Relaxed structures from a DFT study of interstitial O near the interface of Al2O3 on Ga-terminated GaAs(001)

They can include metastable forms and reference structures, such as a clean host or a free molecule. Learned potentials proposed many of the starting structures, and made any amorphous part.

A periodic cell (Al56As48Ga56H2O96, charge -2), relaxed in r2SCAN:
258
Lattice="11.3358 0 0 0 11.3358 0 -0.0466 0.1965 31.2178" pbc="T T T"
O 1.856 4.158 0.176
Ga 8.684 8.724 0.188
Ga 2.559 8.804 0.245
Ga 8.171 2.728 0.286
Ga 0.071 11.201 0.331
Ga 5.739 5.411 0.374
Ga 5.264 0.472 0.52
Ga 2.907 2.971 1.006
As 9.815 4.288 1.397
As 1.266 7.107 1.404
As 7.04 7.246 1.421
As 4.09 10.049 1.725
As 1.345 1.352 1.823
As 9.949 9.966 1.811
As 6.975 1.441 1.895
As 4.329 4.5 2.082
Ga 8.398 5.732 2.903
Ga 11.211 2.893 2.991
Ga 5.663 8.603 2.99
Ga 8.486 11.336 3.178
Ga 2.784 0.083 3.276
Ga 5.692 2.968 3.329
Ga 2.507 6.007 3.299
Ga 0.16 8.328 3.265
As 9.709 7.124 4.438
As 9.815 1.553 4.52
As 1.337 4.176 4.463
O 1.358 7.159 4.454
As 4.317 7.216 4.474
As 7.001 9.978 4.538
As 4.234 1.496 4.633
As 7.147 4.396 4.584
As 1.304 10.086 4.588
Ga 0.167 5.97 5.643
Ga 2.556 8.363 5.727
Ga 5.659 5.794 5.921
Ga 8.393 8.533 5.928
Ga 11.247 0.162 5.951
Ga 2.748 2.88 5.975
Ga 8.52 2.985 6.022
Ga 5.591 11.363 6.027
As 4.192 4.367 7.328
As 9.979 4.434 7.31
As 4.104 9.905 7.306
As 9.852 9.991 7.325
As 1.341 1.495 7.431
As 7.044 1.518 7.358
As 7.019 7.162 7.427
As 1.341 7.156 7.471
Ga 8.456 0.082 8.746
Ga 5.6 2.931 8.754
Ga 11.234 2.958 8.767
Ga 8.483 5.7 8.753
Ga 2.799 5.756 8.798
Ga 5.568 8.625 8.762
Ga 11.264 8.613 8.806
Ga 2.807 11.366 8.76
As 4.194 1.492 10.179
As 9.858 1.483 10.207
As 1.367 4.327 10.174
As 7.023 4.331 10.211
As 4.192 7.196 10.228
As 9.83 7.177 10.198
As 1.365 10.011 10.248
As 7.039 10.015 10.17
Ga 11.301 5.772 11.545
Ga 5.64 0.087 11.579
Ga 11.287 0.103 11.646
Ga 2.754 2.902 11.562
Ga 8.402 2.859 11.613
Ga 5.62 5.785 11.609
Ga 8.425 8.603 11.602
Ga 2.772 8.584 11.678
As 4.15 4.34 12.95
As 9.894 4.312 12.921
As 4.26 10.036 13.046
As 1.379 1.534 13.062
As 6.992 1.454 13.105
As 1.326 7.124 13.065
As 6.986 7.252 13.055
As 9.873 9.976 13.051
Ga 8.49 5.759 14.236
Ga 2.888 0.163 14.429
Ga 5.489 2.944 14.392
Ga 11.274 2.984 14.431
Ga 2.776 5.691 14.436
Ga 11.304 8.591 14.491
Ga 8.431 11.312 14.49
Ga 5.547 8.606 14.591
As 6.993 4.439 15.574
As 9.871 1.489 15.801
As 9.833 7.044 15.825
As 1.584 9.971 15.778
As 4.006 7.173 15.895
As 4.119 1.65 15.993
As 1.355 4.312 15.959
As 7.085 9.954 16.093
Ga 8.222 2.892 16.882
Ga 0.224 0.194 16.969
Ga 5.625 5.805 17.043
Ga 5.809 0.398 17.216
Ga 0.16 5.977 17.314
Ga 8.208 8.022 17.34
Ga 2.38 2.726 17.599
Ga 2.66 8.564 17.65
O 6.988 1.785 17.888
O 0.913 7.674 17.905
O 6.67 7.148 17.956
H 5.038 4.745 18.055
O 1.284 1.243 18.194
O 11.164 10.409 18.426
O 8.704 3.699 18.452
O 4.317 8.399 18.643
O 4.784 11.228 18.689
Al 11.116 8.702 18.805
O 11.253 5.09 18.926
O 9.438 8.003 18.862
O 2.818 3.891 19.009
O 2.311 9.986 19.225
Al 7.545 2.44 19.495
Al 5.821 7.625 19.535
Al 1.118 11.297 19.552
Al 10.029 3.88 19.671
Al 4.008 9.753 19.782
Al 5.21 0.788 20.102
O 6.392 3.783 20.085
Al 4.387 4.054 20.077
Al 1.385 4.755 20.119
O 4.926 6.066 20.221
O 6.921 0.758 20.315
O 9.133 2.312 20.308
O 0.34 3.171 20.348
O 1.889 6.601 20.285
O 7.346 6.917 20.404
O 6.082 9.309 20.434
Al 8.887 7.691 20.576
O -0.007 8.602 20.586
O 4.355 2.234 20.685
Al 7.235 5.205 20.807
O 10.901 11.288 20.767
O 9.049 4.918 20.855
O 1.861 0.891 21.004
Al 3.472 6.697 21.047
O 8.745 9.372 21.109
O 3.837 8.449 21.16
Al 7.337 10.504 21.198
O 4.283 11.018 21.182
O 3.096 4.662 21.282
Al 9.744 1.132 21.351
Al 0.582 7.077 21.41
Al 10.414 9.806 21.583
Al 0.906 2.217 21.67
O 0.316 5.294 21.651
Al 3.394 1.189 21.823
O 9.896 7.138 22.043
O 8.569 0.249 22.219
Al 5.023 9.281 22.244
Al 9.998 5.262 22.389
O 6.766 5.214 22.525
O 10.776 1.847 22.617
O 2.172 2.75 22.82
O 6.473 10.334 22.834
O 3.548 6.56 22.921
Al 2.988 4.497 23.045
O 1.056 7.682 23.021
O 6.04 7.878 23.03
O 6.675 2.118 23.257
O 9.03 3.852 23.3
Al 5.396 6.19 23.331
O 10.764 9.697 23.312
O 3.994 0.857 23.458
Al 7.239 3.8 23.508
O 4.64 4.378 23.627
O 3.729 9.409 23.602
Al 7.661 0.349 23.75
Al 10.648 7.621 23.827
Al 2.647 7.925 23.813
Al 9.848 2.458 23.999
O 10.637 5.825 24.019
Al 7.139 8.864 24.088
O 1.498 0.689 24.273
Al 5.343 1.621 24.281
Al 0.387 10.669 24.469
Al 3.086 10.898 24.462
Al 1.548 2.583 24.616
O 2.027 4.454 24.565
O 8.256 10.19 24.552
O 8.775 7.811 24.668
O 8.769 1.391 24.825
O 11.163 3.087 24.953
O 1.766 9.683 25.014
O 5.312 6.294 25.08
O 6.427 0.495 25.198
O 6.839 4.226 25.152
Al 5.035 4.455 25.423
Al 10.871 4.807 25.397
O 4.697 2.646 25.529
O 2.322 7.184 25.485
Al 9.481 9.388 25.506
O 11.018 8.176 25.563
O 6.115 8.968 25.622
O 10.612 10.78 25.815
O 3.99 11.401 25.935
Al 2.241 5.462 26.052
Al 1.326 8.466 26.246
O 9.389 5.134 26.314
Al 5.866 7.344 26.342
Al 7.81 1.138 26.416
O 2.034 2.309 26.367
Al 5.657 10.538 26.395
Al 8.961 7.101 26.499
Al 3.71 1.732 26.616
O 3.764 4.854 26.622
Al 7.614 4.569 26.733
O 0.613 5.229 26.734
O 7.343 6.512 26.818
O 7.911 2.773 27.019
O 8.862 8.908 27.083
Al 10.551 11.102 27.548
O 4.632 7.248 27.582
O 6.732 11.47 27.589
O 9.108 0.716 27.773
Al 0.859 2.311 27.771
O 6.022 4.532 27.755
O 2.085 9.022 27.758
O 4.809 9.854 27.85
O 0.712 0.564 28.009
O 10.66 3.164 27.978
O 9.946 6.922 27.981
Al 10.371 5.173 28.098
O 4.339 1.655 28.235
Al 4.461 5.551 28.242
Al 9.002 2.63 28.415
Al 3.738 8.53 28.392
O 11.004 9.696 28.479
O 8.571 4.515 28.691
Al 9.638 8.557 28.771
Al 4.753 11.283 28.838
O 2.869 5.542 28.91
Al 1.406 10.349 28.939
O 1.879 2.882 29.084
Al 7.667 11.447 29.231
Al 6.887 4.812 29.285
O 2.977 11.315 29.327
Al 3.12 1.747 29.565
O 0.041 5.318 29.583
Al 1.695 4.637 29.736
O 5.55 5.906 29.75
O 8.425 9.847 29.69
O 8.264 1.837 29.86
O 3.55 8.553 30.068
O 5.99 11.434 30.084
H 10.758 0.895 30.371
O 9.761 7.73 30.448
O 1.145 10.106 30.698
O 6.911 4.194 30.915
O 3.971 1.996 31.055
Ga 10.843 6.278 31.142

A periodic cell (Al56As48Ga56H2O96), relaxed in r2SCAN:
258
Lattice="11.3358 0 0 0 11.3358 0 -0.0466 0.1965 31.2178" pbc="T T T"
Ga 8.24 2.651 0.183
O 1.665 4.011 0.247
Ga 8.678 8.712 0.166
Ga 2.576 8.827 0.247
Ga 0.153 11.261 0.322
Ga 5.894 5.478 0.351
Ga 5.292 0.489 0.499
Ga 2.874 2.9 0.989
As 10.073 4.039 1.156
As 1.256 7.164 1.492
As 7.036 7.339 1.505
As 4.103 10.079 1.713
As 9.893 10.088 1.742
As 1.404 1.284 1.933
As 6.984 1.507 1.874
As 4.374 4.466 1.934
O 8.712 4.526 2.185
Ga 11.307 2.897 3.006
Ga 5.585 8.649 3.023
Ga 2.708 5.862 3.054
Ga 11.294 8.571 3.061
Ga 8.434 0.071 3.203
Ga 8.247 5.973 3.186
Ga 5.713 3.021 3.334
Ga 2.826 11.34 3.345
As 9.823 1.605 4.51
As 1.329 4.369 4.461
As 9.865 7.211 4.527
As 4.144 7.259 4.494
As 4.217 1.548 4.629
As 1.309 9.954 4.609
As 6.988 9.991 4.553
As 7.014 4.49 4.713
Ga 11.231 0.138 5.925
Ga 11.265 5.763 5.934
Ga 5.617 0.111 6.009
Ga 2.729 2.968 5.96
Ga 8.449 2.998 5.998
Ga 5.496 5.838 6.007
Ga 2.759 8.601 6.005
Ga 8.428 8.596 5.97
As 1.323 1.523 7.368
As 7.034 1.552 7.391
As 4.128 4.383 7.4
As 9.869 4.377 7.403
As 1.334 7.176 7.386
As 6.983 7.209 7.398
As 4.177 10.031 7.4
As 9.839 10.045 7.359
Ga 2.749 0.108 8.799
Ga 8.444 0.118 8.788
Ga 11.254 2.933 8.803
Ga 5.579 2.959 8.79
Ga 2.741 5.789 8.822
Ga 8.41 5.774 8.798
Ga 5.591 8.631 8.824
Ga 11.259 8.627 8.787
As 4.177 1.522 10.2
As 9.844 1.508 10.23
As 1.334 4.353 10.19
As 7 4.356 10.23
As 4.16 7.218 10.23
As 9.823 7.211 10.192
As 1.345 10.024 10.239
As 7.031 10.051 10.198
Ga 5.617 0.109 11.61
Ga 2.735 2.933 11.586
Ga 8.389 2.888 11.643
Ga 5.591 5.811 11.63
Ga 11.266 5.789 11.568
Ga 8.418 8.627 11.624
Ga 11.272 0.114 11.665
Ga 2.758 8.614 11.696
As 9.875 4.333 12.938
As 4.134 4.362 12.961
As 1.364 1.55 13.063
As 6.978 1.476 13.112
As 1.31 7.144 13.059
As 6.97 7.272 13.055
As 9.862 9.993 13.061
As 4.242 10.053 13.056
Ga 8.469 5.778 14.25
Ga 2.87 0.178 14.443
Ga 5.473 2.962 14.408
Ga 11.261 2.998 14.445
Ga 2.759 5.713 14.449
Ga 11.294 8.605 14.505
Ga 8.418 11.328 14.504
Ga 5.532 8.622 14.606
As 6.979 4.453 15.578
As 9.86 1.501 15.803
As 9.825 7.054 15.823
As 1.573 9.979 15.779
As 3.992 7.193 15.9
As 4.11 1.656 15.993
As 1.348 4.32 15.958
As 7.076 9.962 16.093
Ga 8.21 2.904 16.885
Ga 0.212 0.199 16.971
Ga 5.609 5.819 17.046
Ga 5.803 0.404 17.222
Ga 0.154 5.984 17.317
Ga 8.202 8.023 17.345
Ga 2.373 2.724 17.601
Ga 2.645 8.579 17.677
O 6.982 1.788 17.881
O 6.662 7.156 17.949
O 0.9 7.683 17.896
H 5.024 4.75 18.041
O 1.281 1.241 18.186
O 8.697 3.704 18.45
O 11.158 10.411 18.422
O 4.314 8.396 18.641
O 4.78 11.231 18.688
Al 11.102 8.704 18.804
O 11.248 5.091 18.92
O 9.427 8.003 18.857
O 2.821 3.887 18.997
O 2.312 9.98 19.214
Al 7.54 2.434 19.495
Al 5.819 7.62 19.537
Al 1.115 11.292 19.55
Al 10.026 3.877 19.667
Al 4.013 9.75 19.785
Al 5.208 0.787 20.106
O 6.387 3.779 20.079
Al 4.388 4.046 20.074
Al 1.384 4.753 20.112
O 4.925 6.06 20.214
O 6.92 0.754 20.311
O 9.133 2.305 20.298
O 0.34 3.169 20.334
O 1.888 6.599 20.271
O 7.343 6.909 20.398
O 6.075 9.305 20.432
Al 8.885 7.681 20.576
O -0.015 8.596 20.581
O 4.353 2.232 20.689
Al 7.233 5.199 20.804
O 10.902 11.279 20.767
O 9.047 4.911 20.856
O 1.86 0.885 20.993
Al 3.47 6.693 21.035
O 8.74 9.361 21.107
O 3.833 8.445 21.16
Al 7.336 10.498 21.192
O 4.281 11.014 21.184
Al 9.744 1.126 21.343
O 3.089 4.656 21.268
Al 0.583 7.073 21.4
O 0.32 5.289 21.645
Al 10.406 9.799 21.583
Al 0.904 2.213 21.655
Al 3.389 1.187 21.823
O 9.896 7.13 22.043
O 8.575 0.237 22.213
Al 5.027 9.274 22.24
Al 10.001 5.256 22.385
O 6.763 5.207 22.522
O 10.776 1.846 22.607
O 2.174 2.737 22.807
O 6.477 10.327 22.833
O 3.551 6.548 22.909
Al 2.987 4.482 23.024
O 1.063 7.678 23.01
O 6.041 7.868 23.029
O 6.683 2.11 23.251
O 9.031 3.852 23.309
Al 5.394 6.182 23.324
O 10.756 9.678 23.315
O 3.994 0.851 23.46
Al 7.239 3.795 23.503
O 4.634 4.365 23.617
O 3.737 9.401 23.601
Al 7.664 0.335 23.741
Al 10.659 7.611 23.817
Al 2.657 7.917 23.791
Al 9.851 2.451 23.993
O 10.652 5.816 24.015
Al 7.142 8.849 24.084
O 1.5 0.677 24.266
Al 5.348 1.62 24.268
Al 0.391 10.656 24.456
Al 3.09 10.887 24.455
Al 1.552 2.56 24.602
O 2.042 4.433 24.556
O 8.25 10.18 24.562
O 8.778 7.798 24.671
O 8.774 1.378 24.817
O 11.172 3.075 24.95
O 1.77 9.675 25.008
O 5.292 6.28 25.08
O 6.426 0.489 25.198
O 6.82 4.214 25.15
Al 5.009 4.448 25.408
Al 10.888 4.796 25.386
O 4.694 2.64 25.521
O 2.339 7.175 25.468
Al 9.486 9.371 25.494
O 11.025 8.152 25.566
O 6.116 8.943 25.622
O 10.623 10.758 25.809
O 3.992 11.378 25.939
Al 2.263 5.453 26.012
Al 1.339 8.451 26.228
O 9.407 5.122 26.314
Al 5.858 7.322 26.346
Al 7.808 1.128 26.394
O 2.044 2.288 26.362
Al 5.652 10.513 26.37
Al 8.971 7.083 26.491
Al 3.719 1.714 26.602
Al 7.618 4.555 26.705
O 3.765 4.856 26.666
O 0.641 5.227 26.729
O 7.347 6.49 26.809
O 7.937 2.765 27.003
O 8.879 8.897 27.086
Al 10.558 11.07 27.534
O 4.63 7.211 27.608
O 6.699 11.465 27.595
O 9.1 0.67 27.752
Al 0.881 2.277 27.758
O 6.078 4.507 27.813
O 2.094 8.997 27.754
O 4.83 9.821 27.85
O 0.719 0.533 28.009
O 10.697 3.141 27.97
O 9.947 6.902 27.994
Al 10.425 5.161 28.079
O 4.361 1.651 28.218
Al 4.552 5.513 28.29
Al 9.035 2.616 28.382
Al 3.751 8.518 28.397
O 11.014 9.683 28.502
O 8.664 4.483 28.719
Al 9.655 8.538 28.754
Al 4.816 11.286 28.789
Al 1.427 10.335 28.92
O 1.875 2.822 29.103
O 3.116 5.318 29.201
Al 7.682 11.423 29.192
Al 7.005 4.842 29.294
O 3.021 11.281 29.309
Al 3.15 1.713 29.535
O 0.155 5.363 29.54
O 8.428 9.824 29.698
O 8.269 1.787 29.802
Al 1.737 4.547 29.795
O 5.759 6.026 29.754
O 3.507 8.477 30.075
O 6.008 11.425 30.087
H 10.818 0.985 30.406
O 9.787 7.725 30.467
O 1.166 10.127 30.704
O 7.008 4.21 30.931
O 3.958 1.981 31.052
Ga 10.893 6.28 31.095

A periodic cell (Al56As48Ga56H2O96, charge +1, net moment 1 μB), relaxed in r2SCAN:
258
Lattice="11.3358 0 0 0 11.3358 0 -0.0466 0.1965 31.2178" pbc="T T T"
Ga 8.241 2.653 0.176
Ga 8.678 8.715 0.16
Ga 2.578 8.828 0.241
O 1.662 4.011 0.254
Ga 5.891 5.481 0.344
Ga 0.155 11.261 0.317
Ga 5.295 0.49 0.492
Ga 2.877 2.899 0.984
As 10.073 4.039 1.153
As 1.255 7.165 1.487
As 7.037 7.342 1.5
As 4.105 10.081 1.709
As 9.895 10.089 1.739
As 1.409 1.281 1.931
As 6.985 1.511 1.871
As 4.375 4.467 1.93
O 8.724 4.518 2.203
Ga 11.312 2.898 2.991
Ga 2.707 5.864 3.043
Ga 5.587 8.65 3.012
Ga 11.296 8.572 3.053
Ga 8.437 0.074 3.194
Ga 8.247 5.979 3.174
Ga 5.716 3.025 3.325
Ga 2.833 11.34 3.339
As 9.827 1.607 4.501
As 1.329 4.371 4.452
As 9.866 7.215 4.521
As 4.145 7.261 4.485
As 6.99 9.993 4.546
As 4.22 1.552 4.623
As 1.313 9.954 4.602
As 7.016 4.495 4.707
Ga 11.233 0.141 5.916
Ga 11.266 5.766 5.924
Ga 5.621 0.112 6.001
Ga 2.73 2.972 5.95
Ga 8.452 3 5.987
Ga 5.498 5.843 5.999
Ga 2.763 8.602 5.998
Ga 8.43 8.6 5.962
As 1.324 1.527 7.359
As 7.037 1.555 7.382
As 4.129 4.388 7.391
As 9.87 4.38 7.395
As 1.336 7.178 7.377
As 6.984 7.214 7.39
As 4.179 10.035 7.392
As 9.841 10.049 7.351
Ga 2.75 0.113 8.795
Ga 8.446 0.122 8.784
Ga 11.255 2.935 8.799
Ga 5.582 2.964 8.784
Ga 2.743 5.792 8.819
Ga 8.411 5.779 8.793
Ga 5.593 8.635 8.82
Ga 11.261 8.63 8.782
As 4.181 1.528 10.19
As 9.846 1.512 10.224
As 1.336 4.355 10.182
As 7.003 4.359 10.223
As 4.162 7.222 10.222
As 9.825 7.215 10.183
As 1.347 10.028 10.231
As 7.034 10.055 10.191
Ga 5.62 0.117 11.609
Ga 2.737 2.935 11.588
Ga 8.392 2.892 11.648
Ga 5.594 5.814 11.633
Ga 11.268 5.793 11.567
Ga 8.421 8.63 11.624
Ga 11.274 0.115 11.668
Ga 2.761 8.618 11.698
As 9.881 4.336 12.934
As 4.137 4.365 12.956
As 6.974 7.275 13.047
As 4.247 10.058 13.047
As 6.982 1.48 13.109
As 1.366 1.551 13.058
As 1.312 7.147 13.051
As 9.864 9.996 13.057
Ga 8.474 5.782 14.258
Ga 5.473 2.965 14.417
Ga 2.875 0.179 14.452
Ga 11.268 3.004 14.453
Ga 2.762 5.72 14.459
Ga 11.294 8.604 14.51
Ga 8.42 11.329 14.513
Ga 5.539 8.631 14.608
As 6.979 4.46 15.573
As 9.866 1.504 15.798
As 9.829 7.058 15.824
As 1.576 9.973 15.775
As 3.998 7.21 15.888
As 4.111 1.659 15.994
As 1.355 4.324 15.96
As 7.079 9.963 16.094
Ga 8.214 2.911 16.891
Ga 0.216 0.2 16.98
Ga 5.608 5.828 17.051
Ga 5.81 0.409 17.233
Ga 0.159 5.987 17.328
Ga 8.201 8.019 17.356
Ga 2.374 2.723 17.618
Ga 2.632 8.6 17.722
O 6.991 1.791 17.874
O 6.657 7.158 17.949
O 0.896 7.69 17.898
H 5.007 4.756 18.021
O 1.286 1.237 18.186
O 8.702 3.714 18.446
O 11.165 10.407 18.42
O 4.312 8.399 18.635
O 4.779 11.246 18.69
Al 11.092 8.703 18.815
O 11.251 5.092 18.921
O 9.421 7.998 18.86
O 2.828 3.89 18.998
O 2.322 9.98 19.215
Al 7.538 2.431 19.499
Al 5.812 7.616 19.546
Al 1.115 11.289 19.563
Al 10.028 3.877 19.671
Al 4.036 9.754 19.793
Al 5.202 0.797 20.117
O 6.385 3.779 20.071
Al 4.385 4.049 20.09
Al 1.384 4.757 20.125
O 4.912 6.052 20.208
O 6.917 0.76 20.306
O 9.136 2.302 20.288
O 0.344 3.169 20.331
O 1.883 6.606 20.274
O 7.335 6.904 20.398
O 6.072 9.312 20.413
Al 8.877 7.677 20.586
O -0.02 8.599 20.585
O 4.348 2.239 20.701
Al 7.235 5.193 20.806
O 10.899 11.275 20.764
O 9.047 4.909 20.855
O 1.858 0.884 20.994
Al 3.465 6.693 21.042
O 8.734 9.358 21.104
O 3.848 8.441 21.156
Al 7.332 10.498 21.189
O 4.278 11.019 21.185
Al 9.742 1.126 21.342
O 3.075 4.657 21.272
Al 0.576 7.074 21.407
O 0.315 5.288 21.645
Al 10.397 9.8 21.59
Al 0.901 2.213 21.657
Al 3.382 1.191 21.835
O 9.893 7.127 22.044
O 8.572 0.234 22.208
Al 5.024 9.27 22.256
Al 9.997 5.253 22.39
O 6.759 5.201 22.521
O 10.773 1.846 22.605
O 2.176 2.73 22.808
O 6.473 10.324 22.828
O 3.548 6.55 22.912
Al 2.982 4.48 23.03
O 1.058 7.676 23.016
O 6.043 7.863 23.028
O 6.68 2.105 23.25
O 9.027 3.848 23.307
Al 5.392 6.178 23.328
O 10.754 9.676 23.318
O 3.993 0.844 23.465
Al 7.236 3.789 23.504
O 4.631 4.365 23.616
O 3.733 9.396 23.604
Al 7.663 0.331 23.74
Al 10.655 7.608 23.825
Al 2.65 7.914 23.802
Al 9.849 2.448 23.994
O 10.649 5.812 24.017
Al 7.147 8.838 24.089
O 1.498 0.673 24.268
Al 5.347 1.614 24.271
Al 0.389 10.652 24.461
Al 3.087 10.883 24.461
Al 1.55 2.554 24.608
O 2.038 4.428 24.559
O 8.25 10.175 24.557
O 8.777 7.793 24.673
O 8.771 1.374 24.816
O 11.17 3.071 24.95
O 1.767 9.668 25.012
O 6.816 4.21 25.15
O 5.289 6.277 25.083
O 6.426 0.483 25.198
Al 5.005 4.444 25.408
Al 10.887 4.792 25.389
O 4.691 2.637 25.519
O 2.334 7.17 25.475
Al 9.484 9.37 25.497
O 11.021 8.15 25.571
O 6.117 8.938 25.621
O 10.62 10.757 25.812
O 3.991 11.374 25.943
Al 2.26 5.447 26.017
Al 1.336 8.447 26.235
O 9.405 5.119 26.317
Al 5.856 7.318 26.349
Al 7.805 1.127 26.395
O 2.043 2.285 26.366
Al 5.651 10.507 26.37
Al 8.97 7.079 26.495
Al 3.719 1.712 26.603
Al 7.615 4.553 26.702
O 3.763 4.85 26.669
O 0.638 5.222 26.733
O 7.346 6.485 26.81
O 7.938 2.764 27.004
O 8.876 8.894 27.088
Al 10.557 11.069 27.537
O 4.626 7.205 27.61
O 6.693 11.466 27.597
O 9.095 0.665 27.756
Al 0.881 2.275 27.762
O 6.08 4.503 27.816
O 2.095 8.994 27.759
O 4.833 9.816 27.852
O 0.718 0.531 28.013
O 10.698 3.138 27.972
O 9.946 6.899 27.997
Al 10.426 5.158 28.08
O 4.363 1.652 28.219
Al 4.552 5.508 28.291
Al 9.035 2.617 28.382
Al 3.753 8.515 28.4
O 11.014 9.681 28.502
O 8.669 4.48 28.727
Al 9.656 8.535 28.752
Al 4.824 11.286 28.783
Al 1.429 10.335 28.917
O 1.873 2.817 29.111
O 3.125 5.305 29.214
Al 7.686 11.423 29.188
Al 7.009 4.844 29.293
O 3.026 11.277 29.31
Al 3.153 1.709 29.534
O 0.157 5.361 29.543
O 8.43 9.824 29.699
O 8.271 1.787 29.805
Al 1.738 4.543 29.799
O 5.765 6.032 29.752
O 3.513 8.469 30.08
O 6.012 11.425 30.088
H 10.816 0.993 30.413
O 9.788 7.726 30.47
O 1.167 10.128 30.704
O 7.01 4.216 30.934
O 3.96 1.981 31.053
Ga 10.892 6.281 31.089
